Simulation summary

the gas-phase reaction MoOCl4 + Si(OH)(OSiH3)3 → MoO(OH)Cl3 + SiCl(OSiH3)3 (second reactant: a molecular model of a lone silanol; surface modeled: silica) was studied in transition-state theory with Eckart tunneling on ωB97M-V//ωB97X-D3(BJ) (remark: not checked against measurements), where its log10 of the rate constant in cm³ molecule⁻¹ s⁻¹ (100 °C, high-pressure limit) equals -25.1, its log10 of the rate constant in cm³ molecule⁻¹ s⁻¹ (200 °C, high-pressure limit) equals -23.5, its log10 of the rate constant in cm³ molecule⁻¹ s⁻¹ (300 °C, high-pressure limit) equals -22.4 and its log10 of the rate constant in cm³ molecule⁻¹ s⁻¹ (400 °C, high-pressure limit) equals -21.6.
the yttrium rhodium germanide YRhGe in Pnma, #62 (r2SCAN-relaxed structure, b < a < c) was studied in r²SCAN, where its ballistic conductance per area (across the (001) plane) equals 0.274 ×10¹⁵ S/m², its ballistic conductance per area (across the (100) plane) equals 0.278 ×10¹⁵ S/m², its ballistic conductance per area (across the (010) plane) equals 0.384 ×10¹⁵ S/m², its ballistic conductance per area (across the (110) plane) equals 0.362 ×10¹⁵ S/m², its ballistic conductance per area (across the (101) plane) equals 0.294 ×10¹⁵ S/m² and its ballistic conductance per area (across the (011) plane) equals 0.383 ×10¹⁵ S/m².
Within r2SCAN+rVV10//rev-vdW-DF2, an adlayer of cod on Al/Ir-terminated IrAl(110) (1.02 nm² cell, cod: 1,5-cyclooctadiene) (remark: not checked against measurements; a forced packing, past saturation) is found to have a mean adsorption energy per adsorbate (negative if bound) (3.9 per nm²) of -0.98 eV.
Within r²SCAN, an O atom (bonded to 2 In and 1 Ga; 3.96 Å from the defect) at interstitial H (charge +1; as a hydroxyl; nearest metals In at 2.6 Å, Ga at 2.8 Å, In at 2.8 Å, Ga at 3.0 Å and Ga at 3.0 Å) in amorphous ternary oxide containing indium and gallium in a mole ratio of 1 to 1 (remark: not checked against measurements; a learned potential made the glass; without the cell's charged background, about 0.2 eV higher per unit of positive charge; with the core hole its sign may differ) is found to have an initial-state O 1s binding-energy shift (relative to its element's mean in the defect-free film) of -0.12 eV and an initial-state O 1s binding-energy shift (relative to the same atom without the defect) of 0.06 eV.
Cleavage through a sheet of interstitial H in the (111) plane of Al in Fm-3m (4.84 H per nm² or 1 per 3 primitive cells of the plane, neutral cell, cut between atomic planes 2.30 Å apart) was studied in r²SCAN, where its rigid separation energy (at a rigid opening of 0.25 Å) equals 0.128 J/m², its rigid separation energy (at a rigid opening of 0.45 Å) equals 0.329 J/m², its rigid separation energy (at a rigid opening of 0.65 Å) equals 0.532 J/m², its rigid separation energy (at a rigid opening of 0.9 Å) equals 0.746 J/m², its rigid separation energy (at a rigid opening of 1.4 Å) equals 1.054 J/m² and its rigid separation energy (at a rigid opening of 2.2 Å) equals 1.314 J/m².
Within HSE06 on r2SCAN geometries, a Zn atom (bonded to 5 O at 1.96 to 2.16 Å) in amorphous In-Ga-Zn-O (In:Ga:Zn = 1:3:6) (non-defective cell, melt-quench realization 2) (remark: such values missed their lab check; a learned potential made the glass; the sign means little, as η is near 1) is found to have a quadrupole coupling C_Q of ⁶⁷Zn of 3.6 MHz.
the reaction H2* → 2 H* on Si-terminated tetragonal MoSi2(112) precovered with 16.9 F per nm² (1.24 nm² cell) was studied in optB88-vdW//rev-vdW-DF2 (remark: the same calculation in rev-vdW-DF2 missed its lab check on clean surfaces' barriers; the barrier may be too high, as the path starts above the reactants' lowest state; the surface itself rearranges; the layer rearranges into a higher form than its reference, and a lower one may exist; may include a further rebuilding of the surface; the saddle is mainly another motion than the bond's breaking), where its energy of the transition state relative to the gas-phase reactant equals 1.18 eV.
the monocation [In(S$_{2}$O$_{3}$)(H$_{2}$O)$_{5}$]⁺ in water solution (octahedral, singlet, ligand bound by 1 S; ligand, in any protonation state: thiosulfate) was studied in B3LYP-D4/C-PCM with no outer waters, where its O-H bond length of the most positive H equals 0.974 Å, its zero-point energy equals 368.0 kJ/mol and its coordination number of In equals 6.
Within ωB97M-V//ωB97X-D3(BJ), the gas-phase dissociation ZnCl(StBu)⁺ → Zn(StBu)⁺ + Cl (remark: not checked against measurements) is found to have a dissociation energy at 0 K of 3.20 eV.
the reaction CHOH* → HCO* + H* on Si-terminated CoSi2(111) was studied in r2SCAN+rVV10//rev-vdW-DF2 (remark: not checked against measurements), where its reaction energy (each species adsorbed separately) equals -0.61 eV.
Within transition-state theory on optB88-vdW//r2SCAN+rVV10, the reaction [C7H5O]* + MoCl5 → Cl* + [C7H5O]MoCl4* at a full inhibitor layer of benzaldehyde (bound by benzaldehyde → C7H5O* + ½ H2; 2.0 per nm²) on bare W(110) (1.48 nm² cell, gas at 10 Pa) (remark: not checked against measurements; with estimated vibrations) is found to have a Arrhenius activation energy of the reaction from the adsorbed state (400 °C) of 1.08 eV, a log10 of the rate constant of the reaction from the adsorbed state in s⁻¹ (400 °C) of 5.1, a log10 of the reverse rate constant in s⁻¹ (400 °C) of 4.1 and a log10 of the forward rate per site in s⁻¹, ignoring the reverse reaction (400 °C) of 3.9.
Within ωB97M-V//ωB97X-D3(BJ), the gas-phase dissociative electron attachment e⁻ + pyrazole → C3H3N2⁻ (SMILES C1=C[N]N=C1) + H (remark: not checked against measurements) is found to have a thermochemical threshold energy at 0 K of 1.76 eV.
the first intermediate in the aqueous cleavage of the Ge-N bond of Ge(OH)3-NHGeH3 (a cluster model of germanium oxynitride) by OH⁻ (3 further explicit waters, etchant at 1 mol/L, associative path; at this point: adduct) was studied in B3LYP-D4/C-PCM, where its Ge-N distance (bond to the leaving group) equals 1.858 Å.
A Co$_{Hf}$ center in baddeleyite-type HfO$_{2}$ (charge +2, spin 3/2, about C1 symmetry, nucleus: Co with 6 O at 1.84 to 1.97 Å, part of the defect and with the most spin) was studied in PBEsol on HSE06 geometries (remark: not checked against measurements; a lower, rearranged state exists; the ground state is unsure; another electronic state than HSE06's), where its quadrupole coupling eQVzz/h of ⁵⁹Co equals 82.8 MHz.
Within scalar-relativistic CCSD(T), an isolated pair of neutral Ca and Nb atoms (lowest electronic state found, spin-unrestricted) (remark: less sure, as one determinant describes the pair poorly; unlike r2SCAN's) is found to have a net number of unpaired spins (2 Å apart) of 1.
Within RPBE on rescaled rev-vdW-DF2 geometries, Ta-doped stepped Mo(321) (one dopant atom on the Mo site 2.3 Å below the surface) (remark: the same calculation in rev-vdW-DF2 missed its lab check on pure metals) is found to have a substitution energy (Ta taken from solid Ta, Mo returned to solid Mo) of -0.50 eV and a segregation energy (from the like site 4.0 Å deep, negative if this site is favored) of -0.01 eV.
Within RPBE-D3//r2SCAN+rVV10, InMe3 adsorbed on dried amorphous SiO2, with strained, exposed Si and 1.4 free OH per nm² (coverage 0.69 per nm², reacted: split into InC2H6 (on O) and CH3 (on Si), 1 In-C bond opened) (remark: the same calculation in r2SCAN+rVV10 missed its lab check; one small patch, and a learned potential made the glass; the surface is metastable, as it has a lower form; other products may be lower) is found to have a reactive adsorption energy from the gas (negative if exothermic) of -2.88 eV.
The reaction C=C + H2O → C(OH)-CH of one molecule with one C=C bond in hydrogenated a-C containing 36 atom % H (C$_{96}$H$_{54}$ supercell) (at one 1.34 Å bond picked as typical, with the attacked C bonded to 1 H and 2 C, and the double bond's other C to 3 C at angles of 117° and 126° to the bond) was studied in r2SCAN+rVV10 (remark: barely checked against measurements; the glass is a bond-switching model; probably about 0.2 eV too low, to judge by coupled cluster on molecules), where its transition-state energy (relative to the free gas and the empty glass) equals 2.58 eV and its activation barrier (from the molecule's lowest state beside the bond) equals 2.33 eV.
interstitial Mo in a-SiN:H with 20 at.% H (defect charge +4, E$_{F}$ at mid-gap, mean over cells (lowest-energy site in each)) was studied in r²SCAN (remark: not checked against measurements; the glass is a bond-switching model; charge or spin leaves the guest in some cells), where its solution energy (against bulk Mo) equals 8.53 eV and its solution energy (against a free Mo atom) equals 2.91 eV.
F⁻-induced Ge-Ge bond breaking in Ge(GeH$_{3}$)$_{2}$(OH)-GeH$_{3}$ (a germanium cluster model) in water (microsolvated by 3 additional H2O, c(etchant) = 1 mol/L, direct path without an adduct) was studied in r2SCAN-D4/SMD//B3LYP-D4 (remark: this method missed its lab check; ωB97M-V's barriers for Ge and SiGe are far above those from measured etch rates), where its Gibbs energy barrier at 25 °C (largest rise from the reactants or any minimum reached first) equals 113.9 kJ/mol and its log10 of the Eyring rate per bond in s⁻¹ (25 °C, 1 mol/L of etchant) equals -7.2.
Experimentally, Pb (Fm-3m) has a mean surface energy of 0.61 J/m². The (100) facet of Pb in Fm$\bar{3}$m, #225 (no reconstruction) was studied in RPBE on rescaled PBEsol geometries (remark: not checked against measurements), where its surface energy equals 0.2 J/m2.
A C atom (bonded to 3 H and C; one of 2 alike) of intact adsorbed ZnEt2 on Al$_{2}$O$_{3}$(0001) (α phase, clean surface) (adsorbate coverage of 0.73 per nm²) was studied in PBEsol ΔSCF on r2SCAN+rVV10 geometries (remark: its lab check passed, but had no case like this; at best metastable, as a reacted form is lower), where its core-level C 1s binding energy (from the vacuum level of the adsorbate-free surface, calibrated to one measured line) equals 290.15 eV.
Within RPBE-D3//r2SCAN+rVV10, Si2H6 adsorbed on bare AlN(10-10) (coverage 1.08 per nm², intact) (remark: not checked against measurements; at best metastable, as a reacted form is lower in r2SCAN+rVV10) is found to have an adsorption energy (negative if bound) of -0.79 eV.
Within RPBE//rev-vdW-DF2, dissociation of adsorbed SiCl$_{3}$F into SiCl$_{3}$* and F* on Si-terminated C54 TiSi$_{2}$(111) (remark: not checked against measurements) is found to have a reaction energy (each species adsorbed separately) of -0.08 eV.